Simulation summary

formula	space group	method	result
Cs2KSc(BO3)2	P2_1, no. 4	r2SCAN	density 3.53 g/cm^3; decomposition energy (negative if stable) -23 meV per atom; E_coh 5.63 eV atom⁻¹
NiCd	P4/mmm, no. 123	r2SCAN	density 9.70 g/cm^3; decomposition energy (negative if stable) 101 meV per atom; E_coh 2.77 eV atom⁻¹; electronic density of states at the Fermi level N(EF) 0.36 per eV per atom
NiPtRh2O6	R3, no. 146	r2SCAN+U	density 8.73 g/cm^3; decomposition energy (negative if stable) 51 meV per atom
NpCoC2	P4/nmm	r2SCAN	density 11.66 g/cm^3; decomposition energy (negative if stable) 84 meV per atom; E_coh 6.22 eV atom⁻¹; electronic density of states at the Fermi level N(EF) 0.57 per eV per atom